DFT results

BaSrAgBi in F-43m, +1% biaxial strain in the (111) plane; LAK; calculated electronic band gap 0.16 eV
CdS (cadmium sulphide) in R3m, P = 4.5 GPa; r2SCANh; calculated electronic band gap 2.35 eV [experiment: CdS (wurtzite, P63mc) at ambient pressure: band gap 2.45 eV]
Ti2Te in P63/mmc; AM05; calculated electronic band gap 0.00 eV
PbS in Amm2; hybrid DFT (HSE06); calculated electronic band gap 0.68 eV [experiment: PbS (Fm-3m): band gap 0.41 eV (direct)]
Ti2W10Al3Cu in Fmm2, (001)-plane biaxial strain: +4.5%, cell clamped out of plane; hybrid DFT (HSE06); calculated electronic band gap 0.00 eV
Cd4SnSe2Te3 in R3m; hybrid DFT (HSE06); calculated electronic band gap 0.00 eV
Nb6CuAsP in P-6; hybrid DFT (HSE06); calculated electronic band gap 0.00 eV
Sn2CrTe2F2 in P-4m2; HSEsol (remark: not the ground state); calculated electronic band gap 0.00 eV
ZrB (zirconium monoboride) in Pnma, constrained to the TiB lattice; hybrid DFT (HSE06); calculated electronic band gap 0.00 eV [experiment: unstrained ZrB (cubic, Fm-3m): band gap 0 eV (a metal, no gap)]
RuCu3Al4 in P4/mmm; TM; calculated electronic band gap 0.00 eV
ordered W0.4Mo0.6 in C2/m, constrained to the Nb2Mo3 lattice; DFT (r2SCAN); calculated electronic band gap 0.00 eV
Zr3NbIn2C2 in P3m1; DFT (LDA); calculated electronic band gap 0.00 eV